{"compound": "isolated Os adatom on single-layer WSe2", "method": "DFT-PBEsol", "remark": "the same calculation in r2SCAN+rVV10 missed its lab check on metal adatoms; the adatom is metastable, as it's lower once it enters or rearranges the surface", "adsorption energy from the free atom (negative if bound) [eV]": -3.010}
{"compound": "the reaction C2H5* → CH3CH* + H* on Al/Cu-terminated θ-CuAl2(101)", "method": "rev-vdW-DF2", "remark": "this method missed its lab check", "activation barrier from the adsorbed reactant [eV]": 1.26}
{"compound": "zinc blende GaP", "space_group": "F-43m", "system": "V_Ga-mediated Sn_Ga diffusion, path: the lowest for long-range travel, charge -2", "method": "DFT-HSE06", "remark": "a rival form or path lies close; not checked against measurements", "migration volume (positive if pressure raises the barrier) [Å³]": 0.8, "slope of the migration barrier with tensile biaxial strain in the (001) plane (minimum over orientations) [meV/%]": -75, "slope of the migration barrier with tensile biaxial strain in the (001) plane (maximum over orientations) [meV/%]": 89, "slope of the migration barrier with tensile strain under uniaxial stress along [110] (minimum over orientations) [meV/%]": -38, "slope of the migration barrier with tensile strain under uniaxial stress along [110] (maximum over orientations) [meV/%]": 61}
{"compound": "β-Ga2O3", "space_group": "C2/m", "system": "silicon substitutional on oxygen, threefold (two tetrahedral Ga neighbors) O site, neutral, Si relaxed off the site", "method": "HSE06 (partly with r²SCAN force constants) + T-matrix", "remark": "not checked against measurements", "lowest resonant phonon-scattering frequency (sharp or broad, from the scattering phase shifts) [THz]": 3.0}
{"compound": "Hf interstitial in a-InGaZnO4", "system": "charge +4, mean over cells", "method": "HSE06 on r²SCAN geometries", "remark": "not checked against measurements; a learned potential made the glass; a lower path may be missing", "barrier to migrate 10 Å from its lowest site [eV]": 4.46}
{"compound": "gaseous Y(NMe2)2(OH)", "system": "name: bis(dimethylamido)(hydroxo)yttrium", "method": "binary-encounter-Bethe (BEB) theory on Hartree-Fock orbitals with an ωB97M-V threshold", "remark": "not checked against measurements", "total electron-impact ionization cross section at 8 eV [Å²]": 0.103, "total electron-impact ionization cross section at 10 eV [Å²]": 0.773, "total electron-impact ionization cross section at 12 eV [Å²]": 1.63, "total electron-impact ionization cross section at 15 eV [Å²]": 3.62, "total electron-impact ionization cross section at 20 eV [Å²]": 8.17, "total electron-impact ionization cross section at 30 eV [Å²]": 14.8}
{"compound": "a free-standing (101) film of 8 cation layers cut from polar orthorhombic (Pca21) HfO2", "system": "polar axis c, with 4 H2O taken up on each face and 1 × (H⁺ taken off on the positive face and H⁺ added on the negative face) per 36 Å² cell", "method": "PBEsol on r²SCAN+rVV10 geometries", "remark": "not checked against measurements; the bare film is only metastable", "energy change from the bare film (per cell, taking up H2O, negative if favorable) [eV]": -11.530}
{"compound": "A-type La2O3", "system": "zirconium substitutional on lanthanum, charge -1, atom: Zr with 5 O at 2.07 to 2.24 Å, part of the defect", "method": "DFT-r2SCAN", "Bader charge of Zr (ground state) [e]": 2.01}
{"compound": "Ru(0001), with a full layer of H in fcc hollows", "system": "N atom (in C8H23N2Si; bonded to 2 C and Si) of reacted SiH2(NEt2)2 (turned into C8H23N2Si (with H from the slab, on Ru)), coverage 0.63 per nm²", "method": "r²SCAN ΔSCF on r²SCAN+rVV10 geometries", "remark": "its lab check passed, but had no case like this; other products may be lower", "core-level N 1s binding energy (from the Fermi level, calibrated to one measured line) [eV]": 398.54}
{"compound": "amorphous phase of In-Ga-Zn-O with 3:2:1 cation stoichiometry", "system": "O atom (neighbours Ga at 1.81 Å (which has 4 O), Zn at 2.00 Å (4 O), In at 2.08 Å (5 O); 2.46 Å from the defect) at an O vacancy (charge +2; the missing O was bonded to 1 In, 1 Ga and 1 Zn; nearest metals In at 2.2 Å, Ga at 2.5 Å, Zn at 2.7 Å, Zn at 2.7 Å and In at 3.5 Å), 1 eV broadening, energy scale calibrated to ZnO's measured peak", "method": "LAK with a full core hole on r²SCAN geometries", "remark": "such values missed their lab check; a learned potential made the glass", "onset of the O K-edge absorption (where the cross-section reaches 0.25 Mb) [eV]": 531.41, "centroid of the O K-edge absorption (over 528 to 548 eV) [eV]": 538.50, "peak energy of the O K-edge absorption (1st of 2 peaks) [eV]": 534.7, "peak energy of the O K-edge absorption (2nd of 2 peaks) [eV]": 538.5}
{"compound": "Ge-O bond breaking by acid hydrolysis (H3O⁺, aqueous) in the GeH(SiH3)2-OH cluster model of SiGe", "system": "3 further explicit waters, etchant at 1 mol/L, associative path", "method": "LC-ωPBE-D3(BJ)/SMD//B3LYP-D4", "remark": "this method missed its lab check", "Gibbs energy barrier at 25 °C (largest rise from the reactants or any minimum reached first) [kJ/mol]": 26.6, "log10 of the Eyring rate per bond in s⁻¹ (25 °C, 1 mol/L of etchant)": 8.1}
{"compound": "amorphous phase of LaAlO3", "system": "reaction La-O + H2 → La-H + H-O of one molecule with one La-O bond, at one 2.79 Å bond picked for a low transition state, with the attacked La bonded to 6 O, and the leaving O to 4 La at angles of 87°, 127° and 130° to the bond", "method": "r²SCAN+rVV10", "remark": "this method missed its lab check on reaction energies; a learned potential made the glass; other bonds change too; the search is unsure in glasses with a metal; the attacked bond doesn't fully break", "free energy of reaction (each gas at 1 bar, 25 °C) [eV]": 0.52, "free energy of reaction (each gas at 1 bar, 400 °C) [eV]": 1.03, "free energy of reaction (each gas at 1 bar, 900 °C) [eV]": 1.73}
{"compound": "parallel bilayer of CdI2-type ZnBr2 with its upper layer shifted 7/12 of the cell's long diagonal from AbC CaB stacking", "system": "sites lettered from the bottom, anions in capitals, AbC AbC is at 1/3", "method": "r²SCAN+rVV10", "remark": "not checked against measurements", "energy relative to AbC AbC stacking [meV per unit cell]": 6.82, "interlayer spacing between the facing atomic planes [Å]": 3.361}
{"compound": "H-covered Ge(110)", "system": "reaction Cl(g) + H* → HCl(g) (abstraction by a radical) at a surface Ge atom, 1.36 nm² cell", "method": "HSE06-D3(BJ)//r²SCAN+rVV10", "remark": "r2SCAN+rVV10 missed its lab check on barriers; no saddle was found", "overall barrier (largest rise from any state to a later one, desorption included) [eV]": 0.26}
{"compound": "hydroxylated (101) face of α-cristobalite SiO2 with 4.9 OH nm⁻² present as single silanols", "system": "band of the bend of OH bonded to Si (2 modes per cell) at the reacting site after the step O-MoCl4* + SiH4 → O-MoHCl3* + SiH3Cl (earlier: MoCl5 binds at O-H and loses Cl as HCl), 1.6 nm² cell", "method": "rev-vdW-DF2", "remark": "such values missed their lab check in r2SCAN+rVV10; the product may have lower forms", "harmonic wavenumber (intensity-weighted mean) [cm-1]": 854}
{"compound": "the gas-phase abstraction Co(tmeda)Cl2 + CH3 → Co(CH3N(CH2)CH2CH2N(CH3)CH3)Cl2 + CH4", "system": "tmeda: tetramethylethylenediamine", "method": "PBE0-D3(BJ)//ωB97X-D3(BJ)", "remark": "the same calculation in ωB97M-V missed its lab check on activation energies; spin-contaminated", "activation enthalpy at 298 K (from separated reactants, triplet path) [kJ/mol]": 32.2}
{"compound": "NH3-facilitated reaction of water with Si(SiH3)2F-SiH3 (a silicon cluster model) that breaks the Si–Si bond in aqueous solution", "system": "3 further explicit waters, etchant at 1 mol/L, associative path", "method": "PBE0-D3(BJ)/SMD//B3LYP-D4", "remark": "this method missed its lab check", "Gibbs energy barrier at 25 °C (largest rise from the reactants or any minimum reached first) [kJ/mol]": 48.6, "log10 of the Eyring rate per bond in s⁻¹ (25 °C, 1 mol/L of etchant)": 4.3}
{"compound": "Si3H8* dissociation to SiH3SiHSiH3* + H* on the (111) face of Si-terminated NiSi2 carrying 1.7 PF3 per nm²", "system": "1.15 nm² cell", "method": "harmonic transition-state theory on r²SCAN+rVV10//rev-vdW-DF2", "remark": "the same calculation in rev-vdW-DF2 missed its lab check on clean surfaces' barriers; an adsorbed state may be short-lived", "log10 of the backward rate constant in s⁻¹ (300 °C, per site at unit coverages)": -1.3}
{"compound": "ordered ZnSe0.25S0.75", "space_group": "P-43m", "system": "tungsten interstitial defect, an ordered alloy", "method": "DFT-r2SCAN", "remark": "the spin is unsure; a lower state may be missing", "unpaired electrons (charge +3)": 3, "unpaired electrons (charge +2)": 2, "unpaired electrons (charge +1)": 1, "unpaired electrons (charge 0)": 0.0, "unpaired electrons (charge -1)": 3, "local moment on the W atom (charge +3, in its PAW sphere) [μB]": 2.29}
{"compound": "NiGa", "space_group": "Pm-3m", "system": "(111) surface, 16.6 Å slab, with a stepped cut in a cell of 4.07 × 7.05 Å, for the Ni atom 1.29 Å below the outermost atom", "method": "DFT-r2SCAN", "Bader charge [e]": -0.29, "shortest Ni-Ga distance [Å]": 2.463}
{"compound": "cobalt silicide (CoSi2)", "space_group": "Fm-3m", "system": "Pd randomly substituted for Co, 2.9 per 100 lattice sites, or 9% of the Co sites", "method": "r²SCAN on PBEsol geometries", "rough share of the projected density of states at the Fermi level (on Co) [%]": 73, "rough share of the projected density of states at the Fermi level (on Si) [%]": 23, "rough share of the projected density of states at the Fermi level (on Pd) [%]": 4}
{"compound": "vanadium aluminum carbide (V2AlC)", "space_group": "P63/mmc", "system": "N bound to the V vacancy", "method": "RPBE on rescaled r²SCAN geometries", "remark": "not checked against measurements", "log10 of the vacancies per host atom needed to trap half of the N (100 °C)": -3.1, "log10 of the vacancies per host atom needed to trap half of the N (400 °C)": -2.4, "log10 of the vacancies per host atom needed to trap half of the N (800 °C)": -2.0}
{"compound": "bilayer of BiTeCl (Te-Bi-Cl from the bottom) in AbC AbC stacking", "system": "sites lettered from the bottom, anions in capitals", "method": "HSE06 on r²SCAN+rVV10 geometries", "remark": "not checked against measurements", "valence band maximum relative to the vacuum above (at 0.28 of the way from Γ to K) [eV]": -7.373, "share of the valence band maximum on layer 1 from the bottom [%]": 3, "share of the valence band maximum on layer 2 from the bottom [%]": 97, "conduction band minimum relative to the vacuum above (at Γ) [eV]": -5.927, "share of the conduction band minimum on layer 1 from the bottom [%]": 95, "share of the conduction band minimum on layer 2 from the bottom [%]": 5}
{"compound": "pristine (1-102) face of the α polymorph of Al2O3", "system": "ordered monolayer of the carboxylic acid C11H5F17O2 (R-COOH → RCOO* + H*, R = 1H,1H,2H,2H-perfluorodecyl, H* on a surface anion), 3.08 molecules per nm², 3 per cell", "method": "optB88-vdW on rev-vdW-DF2 geometries", "remark": "this kind of calculation missed its lab check; such changes were mostly too negative", "change in work function on coating (the step in the vacuum level, with no band bending) [eV]": -0.07}